Calculated properties

LBO (LiB3O5) by PBE0 => theoretical band gap 9.08 eV; vs measured: band gap 7.78 eV (298 K, direct)